Simulation summary

1. MnFe₂Ir₅ [Pbam]: DFT-r2SCAN E_f -0.18 eV per atom
2. Cs₄Tc₆S₁₃ [C2/c]: r2SCAN+rVV10 E_f -0.99 eV per atom
3. La2GeSi [Pmc21]: DFT-r2SCAN E_f -0.86 eV per atom
4. LiGa₄VO₈ [C2/m]: r2SCAN+U E_f -2.28 eV per atom
5. Ti5Ni4P4 [I4/m]: DFT-r2SCAN E_f -1.08 eV per atom
6. zinc silicon arsenide [R3m]: DFT-r2SCAN E_f -0.17 eV per atom [measured: ZnSiAs2 (I-42d): formation enthalpy = -92.9 kJ/mol]
7. NaTlMg₂Cl₈ [P2/m]: DFT-r2SCAN E_f -1.69 eV per atom
8. Mn₂Al₃Si₂ [Cm]: DFT-r2SCAN E_f -0.15 eV per atom
9. MoPt2-type WPt₂: DFT-r2SCAN E_f -0.35 eV per atom
10. K₂FeCl₄ [P2₁]: r2SCAN+U+rVV10 E_f -1.79 eV per atom
11. TlTiVF₆ [C2/c]: r2SCAN+U E_f -3.05 eV per atom
12. BaCuInSe₃ [Cmcm]: r2SCAN+rVV10 E_f -1.13 eV per atom
13. MgAg₂Al [P4/mmm]: DFT-r2SCAN E_f -0.13 eV per atom
14. La₂NiAl₇Ge₄ [P-42₁m]: DFT-r2SCAN E_f -0.51 eV per atom
15. Ba₃Ag₄ [C2/m]: DFT-r2SCAN E_f -0.27 eV per atom
16. YMg₅Ni [Cmcm]: DFT-r2SCAN E_f -0.13 eV per atom
17. Hf₂Ni₂Ag [P4/mbm]: DFT-r2SCAN E_f -0.37 eV per atom
18. Fe₆RhIr₅ [Cmmm]: DFT-r2SCAN E_f -0.20 eV per atom
19. K3La2DyTe6 [C2/m]: r2SCAN+rVV10 E_f -1.71 eV per atom
20. CaCuSb [P6₃/mmc]: DFT-r2SCAN E_f -0.79 eV per atom
21. NH₄NaS [R-3m]: r2SCAN+rVV10 E_f -0.55 eV per atom
22. ZnPuO₄ [Pnc2]: r2SCAN+U E_f -2.25 eV per atom
23. MnMoN₂ [Pbcm]: DFT-r2SCAN E_f -0.64 eV per atom
24. LiAc₃B₂O₈ [P-3m1]: DFT-r2SCAN E_f -3.24 eV per atom